An O atom (bonded to 1 In and 3 Zn; 3.25 Å from the defect) at an O vacancy with two H 4.3 Å away (charge 0; as two H on metals; the missing O was bonded to 4 In; the metals nearest to the vacant site are In at 2.2 Å, In at 2.7 Å, In at 2.7 Å, In at 2.9 Å and Zn at 3.0 Å) in a-InZnO (In:Zn = 1:2) was studied in LAK on r2SCAN geometries (remark: such values missed their lab check; a learned potential made the glass; includes a lasting rearrangement of the glass), where its nuclear quadrupole coupling constant C_Q of ¹⁷O equals -2.51 MHz.

An O atom (bonded to 2 In, 1 Ga and 1 Zn at 1.82 to 2.19 Å) in amorphous In-Ga-Zn oxide (In:Ga:Zn = 5:1:6) (defect-free, quenched sample 7) was studied in LAK on r2SCAN geometries (remark: such values missed their lab check; a learned potential made the glass; the sign means little, as η is near 1), where its nuclear quadrupole coupling constant C_Q of ¹⁷O equals -1.95 MHz.

Within DFT-r2SCAN, an O atom (bonded to 4 Zn; 3.64 Å from the defect) at an O vacancy holding two H (charge 0; as two H on metals; the missing O was bonded to 4 Zn; nearest metals Zn at 1.9 Å, Zn at 1.9 Å, Zn at 2.3 Å, Zn at 2.4 Å and Zn at 3.1 Å) in a-InZnO (In:Zn = 1:5) (remark: such values missed their lab check; a learned potential made the glass) is found to have a nuclear quadrupole coupling constant C_Q of ¹⁷O of -2.69 MHz and an EFG asymmetry parameter η of 0.33.

Within HSE06 on r2SCAN geometries, an O atom (neighbours Ga at 1.81 Å (which has 4 O), Zn at 1.94 Å (3 O), In at 2.09 Å (5 O); 2.86 Å from the defect) at an O vacancy (charge 0; the missing O was bonded to 1 Ga and 3 Zn; nearest metals Zn at 1.6 Å, Ga at 1.7 Å, Zn at 2.3 Å, Zn at 2.5 Å and In at 3.2 Å) in amorphous In-Ga-Zn-O (In:Ga:Zn = 3:2:1) (remark: such values missed their lab check; a learned potential made the glass) is found to have a nuclear quadrupole coupling constant C_Q of ¹⁷O of 5.03 MHz and an EFG asymmetry parameter η of 0.31.

An O atom (bonded to 3 In; to 3 In and 1 Zn without the defect; 3.06 Å from the defect) at interstitial H (charge -1; as H on metal; nearest metals In at 1.9 Å, In at 2.0 Å, Zn at 2.7 Å, In at 2.9 Å and In at 3.5 Å) in a-InZnO (In:Zn = 5:1) was studied in HSE06 on r2SCAN geometries (remark: such values missed their lab check; a learned potential made the glass; usually not the lowest form at this charge; includes a lasting rearrangement of the glass), where its nuclear quadrupole coupling constant C_Q of ¹⁷O equals 5.80 MHz.

Within LAK on r2SCAN geometries, an O atom (bonded to 4 Zn at 1.92 to 2.12 Å) in amorphous Ga-Zn oxide (Ga:Zn = 1:5) (defect-free, quenched sample 4) (remark: such values missed their lab check; a learned potential made the glass) is found to have a nuclear quadrupole coupling constant C_Q of ¹⁷O of 1.50 MHz.

Within DFT-r2SCAN, an O atom (bonded to 3 Ga; 2.97 Å from the defect) at an O vacancy with one H 2.8 Å away (charge -1; as H on metal; the missing O was bonded to 3 Ga; the metals nearest to the vacant site are Ga at 1.5 Å, Ga at 1.7 Å, Ga at 2.2 Å, Ga at 3.2 Å and Ga at 3.3 Å) in amorphous In-Ga oxide (In:Ga = 1:5) (remark: such values missed their lab check; a learned potential made the glass; metals trap two of the electrons, and in HSE06 such forms are almost never as stable as charge +1) is found to have a nuclear quadrupole coupling constant C_Q of ¹⁷O of 4.74 MHz and an EFG asymmetry parameter η of 0.37.

An O atom (bonded to 4 Zn; 3.16 Å from the defect) at an O vacancy holding one H (charge -1; as H on metal; the missing O was bonded to 1 Ga and 2 Zn; nearest metals Ga at 1.8 Å, Zn at 1.9 Å, Zn at 2.5 Å, Ga at 2.9 Å and Zn at 3.4 Å) in amorphous In-Ga-Zn-O (In:Ga:Zn = 1:3:6) was studied in LAK on r2SCAN geometries (remark: such values missed their lab check; a learned potential made the glass; it may ionize in a larger cell; metals trap two of the electrons, and in HSE06 such forms are almost never as stable as charge +1; the sign means little, as η is near 1), where its nuclear quadrupole coupling constant C_Q of ¹⁷O equals -1.52 MHz.

Within LAK on r2SCAN geometries, an O atom (bonded to 4 Zn at 1.93 to 2.03 Å) in a-InZnO (In:Zn = 1:3) (defect-free, melt-quenched sample 7) (remark: such values missed their lab check; a learned potential made the glass) is found to have a nuclear quadrupole coupling constant C_Q of ¹⁷O of -2.02 MHz.

An O atom (bonded to 3 In; 2.71 Å from the defect) at an O vacancy (charge +2; the missing O was bonded to 3 In; nearest metals In at 2.2 Å, In at 2.3 Å, In at 2.5 Å, In at 3.4 Å and In at 3.4 Å) in a-InGaO (In:Ga = 2:1) was studied in DFT-r2SCAN (remark: such values missed their lab check; a learned potential made the glass), where its nuclear quadrupole coupling constant C_Q of ¹⁷O equals 6.65 MHz and its EFG asymmetry parameter η equals 0.30.

An O atom (bonded to 1 In, 1 Ga and 1 Zn; to 1 In, 1 Ga and 2 Zn without the defect; 1.95 Å from the defect) at interstitial H (charge +1; as a hydroxyl; nearest metals Ga at 2.4 Å, Zn at 2.5 Å, In at 2.9 Å, Zn at 3.0 Å and Ga at 3.3 Å) in a-InGaZnO4 obtained at a quenching rate of 3 K ps⁻¹ was studied in DFT-r2SCAN (remark: such values missed their lab check; a learned potential made the glass; the sign means little, as η is near 1), where its nuclear quadrupole coupling constant C_Q of ¹⁷O equals 2.80 MHz and its EFG asymmetry parameter η equals 0.92.

Within r2SCAN with semicore states, an O atom (bonded to 1 In and 2 Ga at 1.84 to 2.16 Å) (the lower in coupling of 2 such) in a-InGaO (In:Ga = 1:2) (defect-free, melt-quenched sample 5) (remark: such values missed their lab check; a learned potential made the glass) is found to have a nuclear quadrupole coupling constant C_Q of ¹⁷O of 3.87 MHz.